## PtNi2 (space group Cmcm), (010) surface, 11.0 Å film
optB88-vdW results
calculated band gap: 0.0 eV

## orthorhombic Pt1 Rh2 Zr5 (space group Fmmm, No. 69), gold on the rhodium site, 1 in every 8 substituted
DFT (r2SCAN) results
lattice constant a: 9.269 Å
lattice constant b: 9.961 Å
lattice constant c: 13.80 Å
mean distance from the doped site to its 9 nearest neighbours: 2.868 Å
change in volume per atom: 0.777 %

## tetragonal Fe1 Ni1 Si2 Zr1(100) slab (space group I-4m2, No. 119), 5.6 Å thick film
DFT (r2SCAN) results
density of states within about 0.2 eV of the Fermi level: 0.670 states/eV per atom
spin polarisation near the Fermi level: 9.32 %
largest spin moment on one atom: 2.683 μB

## BaMgS2O8 (space group R-3), neutral S vacancy, 48-atom cell, from the pure elements
r2SCAN+D3(BJ) results
formation energy: 14.1 eV

## monoclinic Ag1 As2 Au2 K3 (space group C2/m, No. 12)
hybrid DFT (HSE06) results
formation energy: -0.5 eV per atom

## tetragonal Fe2 Pt9 Sc1 (space group P4/mmm, No. 123)
PBEsol+DMFT results
remark: not the ground state
largest lasting moment of a d shell in the paramagnet: 2.921 μB
largest instantaneous moment of a d shell: 3.054 μB

## RhNbO4 (space group P2/c), (001) surface, 5.1 Å film
r2SCAN+D3(BJ) results
ionization energy: 6.0 eV

## triclinic C7 Hf5 Ta2 (space group P-1, No. 2), neutral tantalum-on-hafnium antisite (site 2 of 3), 28-atom cell, chemical potentials of the pure elements
DFT (r2SCAN) results
formation energy: 0.8 eV